Computed values

compound; symmetry; case; method; remark; ⁹¹Zr anisotropic hyperfine coupling constant b (A∥ = a + 2b) [MHz]
monoclinic ZrO2; P21/c; Al on Zr's site next to Si on Zr's site, charge 0, spin 1/2, about C1 symmetry, nucleus: Zr with 7 O at 2.07 to 2.22 Å, 2.22 Å from the atom with the most spin; DFT-HSE06; "a lower, rearranged state exists; the isotropic part lacks core polarization"; 0.71